* rutile GeO2 (P42/mnm) doped with H on 2.08% of the O sites (1.5×10²¹ cm⁻³), periodic array of neutral dopants, at the undoped r2SCAN lattice, no spin-orbit coupling: TASK on r2SCAN geometries (remark: the same calculation in HSE06 missed its lab check; dopant states pin the Fermi level, so the carrier count is an estimate) optical effective mass along c (undoped host with as many electrons in rigid bands) 0.351 m_e, optical effective mass perpendicular to c (undoped host with as many electrons in rigid bands) 0.433 m_e
* R3m-phase InGaZnO4 doped on the Zn site at La/(La + Zn) = 11.1 at.% (1.4×10²¹ La atoms/cm³), crystal with Ga and Zn in separate layers, periodic array of neutral dopants, at the undoped r2SCAN lattice, no spin-orbit coupling: LAK on r2SCAN geometries (remark: the same calculation in HSE06 missed its lab check) optical effective mass along c (undoped host with as many electrons in rigid bands) 0.518 m_e, optical effective mass perpendicular to c (undoped host with as many electrons in rigid bands) 0.444 m_e
* GaAlAs2 (P-4m2) with Cd on 3.12% of the Al sites (3.4×10²⁰ cm⁻³), ordered alloy, periodic array of neutral dopants, at the undoped r2SCAN lattice, no spin-orbit coupling: r2SCAN (remark: the same calculation in HSE06 missed its lab check) optical effective mass along c (undoped host with as many holes in rigid bands) 0.465 m_e, optical effective mass perpendicular to c (undoped host with as many holes in rigid bands) 0.469 m_e
* InAlP2 (P-4m2) with a substitutional Be concentration of 6.8×10²⁰/cm³ (6.25% of Al lattice sites), ordered alloy, periodic array of neutral dopants, at the undoped r2SCAN lattice, no spin-orbit coupling: TASK on r2SCAN geometries (remark: the same calculation in HSE06 missed its lab check) optical effective mass along c (undoped host with as many holes in rigid bands) 0.723 m_e, optical effective mass perpendicular to c (undoped host with as many holes in rigid bands) 0.613 m_e